Calculated properties

## TiLi₂O₃ (C2/c, no. 15), biaxially strained by -0.8% in the (001) plane
DFT-PBE results
mean atomic volume: 8.7 Å3/atom

## ordered Na₀.₅Li₀.₅S (P6₃/mmc, no. 194)
DFT (LDA) results
lowest zone-center optical phonon frequency (negative if imaginary): 32.28 cm-1

## ilmenite-type MgSnO3 (R-3)
DFT-PBE results
calculated Eg: 2.59 eV
measured: MgSnO3 (phase not stated): optical gap 3.38 eV (film, direct allowed, spray-deposited from 1:1 Mg:Sn solution, annealed at 500 C, Tauc plot)

## ReSSe (P-6m2, no. 187)
PBE+D3(BJ) results
bulk modulus: 36 GPa

## Zn₂CdMgTe₄ (Cm, no. 8), biaxially strained by +0.75% in the (001) plane
DFT-PBEsol results
energy difference ΔE with respect to the unstrained lattice: 0.576 meV per atom
average in-plane stress (tensile positive): 0.455 GPa

## ordered Si₀.₅Ge₂.₅N₄ (Pm, no. 6), biaxially strained by +1% in the (001) plane
HSE06@PBE results
calculated Eg: 3.99 eV

## InCu₂LuO₄ (P-3m1, no. 164)
DFT-PBE results
calculated Eg (direct): 0.750 eV

## α-AlLiO₂ (R-3m, no. 166), (0001) in-plane biaxial strain of +2.4%, no out-of-plane cell relaxation
DFT-PBEsol results
static εr: 13.2

## Zr₂HfLa₄O₁₂ (R-3, no. 148), +1% strain applied along the [11-20] axis
DFT-PBE results
hole effective mass (harmonic mean over directions): 1.103 m₀

## orthorhombic Ta₃N₅
DFT-PBE results
calculated Eg (direct): 1.467 eV

## WLiKCl₆ (F-43m, no. 216)
DFT-PBEsol results
mean atomic volume: 24.1 Å3/atom

## HfSnO4 (P-4m2)
DFT-r2SCAN results
remark: doubtful: it includes the strain energy of another functional's geometry
formation energy per atom: -2.72 eV atom⁻¹

## WCdMg₂Te₆ (Imm2, no. 44)
TPSS results
calculated Eg: 0.00 eV

## Cr₃VF₁₂ (I4/mmm, no. 139)
PBE+U results
lattice parameter a: 7.783 Å
length of lattice vector c: 7.816 Å

## Cr₂CdSe₄ (Fd-3m, no. 227), fixed CdCr₂S₄ cell
DFT-PBEsol results
remark: doubtful
near-Fermi-level density of states (DOS, window half-width ≈ 0.4 eV): 0.144 states/eV per atom
spin polarization around the Fermi energy: 17.61 %

## GaTlZnO₄ (R3m, no. 160), at 1.5 GPa
SCAN results
electron effective mass: 0.17 m₀

## Zn₂Cu₃Ca (Cmmm, no. 65), biaxially strained by -1% in the (010) plane
WC results
mean atomic volume: 15.2 Å3/atom

## LiCuIn2Se4 (I-4)
DFT-r2SCAN results
formation energy per atom: -0.80 eV atom⁻¹

## hexagonal CdCsBr₃, [11-20]–[1-100] shear strain: +5.4%
DFT-PBEsol results
energy difference ΔE with respect to the unstrained lattice: 2.631 meV per atom
τ: 0.460 GPa

## ZrHfS₂Se₂ (P-3m1, no. 164), +3% strain applied along the [1-100] axis
PBE+D3(BJ) results
lowest zone-center optical phonon frequency (negative if imaginary): 27.84 cm-1

## MgZnSn4O10 (Amm2)
HSE06@PBE results
calculated Eg: 3.14 eV

## Ag3Bi (Pm-3m)
DFT-PBE results
bulk modulus: 73 GPa

## Si2Bi2O (I4/mmm)
DFT-PBE results
remark: without LO-TO splitting
ω_max(Γ): 892 cm-1

## NbAlSr₄O₈ (C2/m, no. 12)
DFT-HSE06 results
calculated Eg (direct): 3.962 eV